Formula  Space group  Case  Theory  Remark  Axial ⁹¹Zr hyperfine coupling b (A∥ = a + 2b) [MHz]
monoclinic ZrO2  P21/c  La on Zr's site next to N on O's site, charge +3, spin 1/2, on the O site with 3 Zr at a mean 2.09 Å, about C1 symmetry, nucleus: Zr with 7 O at 2.02 to 2.30 Å and 1 N at 2.58 Å, 2.58 Å from the atom with the most spin  HSE06 hybrid DFT  the isotropic part lacks core polarization  -1.34